Computed values

r²SCAN+rVV10 with independent particles and HSE06's gap gives ThTiBr8 (space group Cm) an electronic permittivity by independent particles of 4.06, a Abbe number of 14.7, a spread of the onset of absorption between polarisations of 0.35 eV, a limiting solar efficiency of a film 500 nm thick of 1.7 % and an absorption coefficient at 589 nm of 0.00 per μm.

an independent-particle absorption spectrum (r²SCAN, shifted to HSE06's gap) predicts that Mg2TaN3 (space group C2/c) has an electronic permittivity by independent particles of 7.43, a spread of the onset of absorption between polarisations of 0.48 eV and a theoretical height of the onset of absorption above the band gap of 1.14 eV.

r²SCAN with independent particles and r²SCAN's gap gives Na2NiP2 (space group Cmcm) an electronic permittivity by independent particles of 15.71 and a spread of the onset of absorption between polarisations of 0.76 eV.

r²SCAN with independent particles and r²SCAN's gap gives 1T-zirconium disulphide an electronic permittivity by independent particles of 8.47 and a spread of the onset of absorption between polarisations of 0.01 eV. When it is measured, the electronic permittivity is 9.23 (CdI2 type, in the basal plane, 298 K, infrared reflectance).

r²SCAN with independent particles and rev-vdW-DF2's gap gives InGa2Se3 (space group C2/m) an electronic permittivity by independent particles of 9.10 and a spread of the onset of absorption between polarisations of 0.96 eV.

an independent-particle absorption spectrum (r²SCAN+D4, shifted to HSE06's gap) predicts that Si4OCl4 (space group P2/m) has an electronic permittivity by independent particles of 3.96, a long-wave birefringence by independent particles of 0.284, a long-wave refractive index by independent particles of 1.99 and a theoretical height of the onset of absorption above the band gap of 0.28 eV.

r²SCAN with independent particles and HSE06's gap gives K2O (space group Pnma) an electronic permittivity by independent particles of 2.96, a Abbe number of 23.1, a spread of the onset of absorption between polarisations of 0.16 eV and an absorption coefficient at 589 nm of 0.00 per μm.

r²SCAN with independent particles and HSE06's gap gives AgSnF7 (space group Cm) an electronic permittivity by independent particles of 2.76, a spread of the onset of absorption between polarisations of 0.07 eV, a limiting solar efficiency of a film 500 nm thick of 10.0 % and an absorption coefficient at 589 nm of 0.00 per μm.

r²SCAN with independent particles and rev-vdW-DF2's gap gives NaSnN (space group P63mc) an electronic permittivity by independent particles of 8.44 and a spread of the onset of absorption between polarisations of 0.55 eV.

r²SCAN with independent particles and HSE06's gap predicts that K2Cd2Si2O7 (space group P-31m) has an electronic permittivity by independent particles of 3.00, a Abbe number of 53.2, a spread of the onset of absorption between polarisations of 0.00 eV and an absorption coefficient at 589 nm of 0.00 per μm.

r²SCAN+rVV10 with independent particles and HSE06's gap gives BaP2 (space group P21/c) an electronic permittivity by independent particles of 9.35, a spread of the onset of absorption between polarisations of 0.50 eV, a limiting solar efficiency of a film 500 nm thick of 25.5 % and an absorption coefficient at 589 nm of 15.76 per μm.

r²SCAN with independent particles and HSE06's gap predicts that RbSbO2 (space group C2/c) has an electronic permittivity by independent particles of 3.51, a Abbe number of 20.1, a spread of the onset of absorption between polarisations of 0.96 eV and an absorption coefficient at 589 nm of 0.00 per μm.

an independent-particle absorption spectrum (r²SCAN+rVV10, shifted to HSE06's gap) gives NaCuS (space group Cmcm) an electronic permittivity by independent particles of 5.04, a Abbe number of 11.1, a spread of the onset of absorption between polarisations of 0.19 eV and a theoretical height of the onset of absorption above the band gap of 0.73 eV.

an independent-particle absorption spectrum (r²SCAN, shifted to HSE06's gap) gives Mg2SbN3 (space group C2/m) an electronic permittivity by independent particles of 5.38, a Abbe number of 25.1, a spread of the onset of absorption between polarisations of 0.16 eV and a theoretical height of the onset of absorption above the band gap of 0.21 eV.

r²SCAN+rVV10 with independent particles and HSE06's gap predicts that Na2S (sodium monosulfide) (space group P63/mmc) has an electronic permittivity by independent particles of 3.82, a Abbe number of 14.3, a spread of the onset of absorption between polarisations of 0.78 eV, a limiting solar efficiency of a film 500 nm thick of 5.2 % and an absorption coefficient at 589 nm of 0.00 per μm.

r²SCAN+rVV10 with independent particles and HSE06's gap gives KHgScS3 (space group P21/m) (gap: HSE06, wavelength: 589, thickness: 500) an electronic permittivity by independent particles of 5.42.